Simulation summary

Q: What does WC give for indium phosphide (InP) (+1.2% shear strain between [110] and [001])?
A: The energy relative to the unstrained cell is 0.495 meV/atom and the shear stress is 0.522 GPa.

Q: What does HLE17 give for GeHfN2O [Cm, No. 8]?
A: The calculated smallest direct gap is 2.677 eV.

Task: estimate the SevenNet-l3i5 (machine-learned potential) result for KAgAsCl6 [C2, No. 5] (remark: without LO-TO splitting).
Answer: highest zone-center phonon frequency 249 cm-1

Task: estimate the r²SCAN+SOC result for In2AsBi [I-42d, No. 122].
Answer: volume 33.2 Å³/atom

Q: What does HISS give for Ti2AgNiAl2 [P-6m2, No. 187]?
A: The density of states within about 0.2 eV of the Fermi level is 0.600 states/eV per atom.

Q: What does r²SCAN+D3(BJ) give for antimony tribromide (SbBr3) [P-1, No. 2] (at 1 GPa)?
A: The lowest optical phonon at the zone centre (negative if imaginary) is 45.47 cm⁻¹.

Task: estimate the r²SCAN-L result for Ba3Sc3Ge2SbO14 [P321].
Answer: calculated smallest direct gap 3.803 eV

Task: estimate the r²SCAN+D3(BJ)-ATM result for Na3InI5Cl [P1].
Answer: energy of mixing from Na3InCl6 and Na3InI6 in the R-3 structure 9.156 meV/atom

Q: What does DFT (PBEsol) give for Mn2FeCo3Si6 [C2/m, No. 12]?
A: The volume is 10.4 Å³/atom.

Q: What does hybrid DFT (HSE06) give for ordered Sn0.5Ge0.5C3 [P3m1, No. 156]?
A: The bulk modulus is 223 GPa.

Q: What does DFT (r2SCAN) give for BeMgSi2As4 [I-42m, No. 121]?
A: The hole mass (harmonic mean over directions) is 0.252 m_e.

Task: estimate the DFT (r2SCAN) result for FrRbCuAgTe2 [C2/m, No. 12].
Answer: volume 34.9 Å³/atom